{"formula": "bare tetragonal W2N(001), of the β-Mo2N type", "case": "H2 adsorbed, 1.46 nm² cell", "xc": "r2SCAN+rVV10", "remark": "not checked against measurements; the adsorbed molecule has a nearly broken bond; the slab has a lower form", "molecular adsorption energy (negative if bound) [eV]": -0.83}
{"formula": "a-Ta2O5 with an OH site density of 4.7 sites/nm²", "case": "MoOF4 adsorbed, 1.27 nm² cell", "xc": "rev-vdW-DF2//r2SCAN+rVV10", "remark": "not checked against measurements; includes a surface proton's move; one patch of a glass that a learned potential made; the slab has a lower form", "molecular adsorption energy (negative if bound) [eV]": -1.54}
{"formula": "Cl-terminated Si(100)-(2×1), one Cl per surface dimer atom", "case": "PH3 adsorbed, 1.18 nm² cell", "xc": "optB88-vdW//r2SCAN+rVV10", "remark": "not checked against measurements", "molecular adsorption energy (negative if bound) [eV]": -0.19}
{"formula": "clean (0001) surface of ruthenium", "case": "bis(cyclopentadienyl)ruthenium adsorbed on a full inhibitor layer of pyridine (bound by pyridine → pyridine*; 2.5 per nm²), 1.57 nm² cell", "xc": "optB88-vdW//r2SCAN+rVV10", "remark": "not checked against measurements", "molecular adsorption energy (negative if bound) [eV]": -0.86}
{"formula": "a-Si3N4 with an areal density of 4.3 per nm² for NH2 and 4.3 per nm² for NH", "case": "(ethylcyclopentadienyl)(pyrrolyl)ruthenium adsorbed on a full inhibitor layer of acetic acid (bound by AcOH + NH2* → C2H3O2* + NH3; 4.3 per nm²), less one molecule per cell,, 1.16 nm² cell", "xc": "HSE06-D3(BJ)//r2SCAN+rVV10", "remark": "not checked against measurements; one patch of a glass that a learned potential made; the slab has a lower form", "molecular adsorption energy (negative if bound) [eV]": -1.07}
{"formula": "methylated a-SiO2 representing SiOCH, with surface densities of 2.8 nm⁻² for Si-CH3 and 1.4 nm⁻² for OH", "case": "dicarbonyl(cyclopentadienyl)cobalt adsorbed on a full inhibitor layer of bis(dimethylamino)dimethylsilane (bound by SiMe2(NMe2)2 + H* → SiC4H12N* + C2H7N; 0.7 per nm²), 1.45 nm² cell", "xc": "rev-vdW-DF2//r2SCAN+rVV10", "remark": "not checked against measurements; one patch of a glass that a learned potential made; the slab may have a lower form", "molecular adsorption energy (negative if bound) [eV]": -0.50}
{"formula": "clean (0001) surface of cobalt", "case": "bis(ethylcyclopentadienyl)ruthenium adsorbed on a full inhibitor layer of (dimethylamino)trimethylsilane (bound by SiMe3(NMe2) → SiC5H14N* + ½ H2; 2.0 per nm²), 1.47 nm² cell", "xc": "optB88-vdW//r2SCAN+rVV10", "remark": "not checked against measurements", "molecular adsorption energy (negative if bound) [eV]": -1.10}
{"formula": "a-TiO2 with an OH site density of 4.1 sites/nm²", "case": "TiCl4 adsorbed on a full inhibitor layer of butanethiol (bound by BuSH + OH* → C4H9S* + H2O; 2.7 per nm²), less one molecule per cell,, 1.46 nm² cell", "xc": "rev-vdW-DF2//r2SCAN+rVV10", "remark": "not checked against measurements; one patch of a glass that a learned potential made", "molecular adsorption energy (negative if bound) [eV]": -1.26}